DFT results

| crystal | space group | functional | remark | energy relative to the F-43m structure [meV/atom] |
|---|---|---|---|---|
| ZrPtGe | P63mc | HSEsol | doubtful: it includes the strain energy of another functional's geometry | 52.81 |
| CuInSn | #129 | r2SCAN+D3(BJ)-ATM | doubtful | 8.85 |
| AuInSn | #131 | DFT-HSE06 | doubtful: it includes the strain energy of another functional's geometry | 4.20 |
| HfAuAl | #189 | SCAN | doubtful: it includes the strain energy of another functional's geometry | -35.76 |
| HfPtGe | #186 | DFT-HSE06 | doubtful: it includes the strain energy of another functional's geometry | 99.05 |
| TiPtSi | #186 | RPA@r2SCAN | - | 23.52 |
| CuGaAl | #107 | DFT-PBEsol | doubtful: two programs disagree under PBEsol | 100.6 |
| AgAuSn | #166 | r2SCAN+rVV10 | doubtful: it includes the strain energy of another functional's geometry | 26.14 |
| HfAuIn | #129 | rSCAN | doubtful: it includes the strain energy of another functional's geometry | 130.4 |
| ZrAuIn | #194 | rSCAN | doubtful: it includes the strain energy of another functional's geometry | 100.0 |
| ZrPdSn | #186 | WC | doubtful: it includes the strain energy of another functional's geometry | 53.17 |
| ZrNiCuAl | #164 | HSEsol | doubtful: it includes the strain energy of another functional's geometry | 14.75 |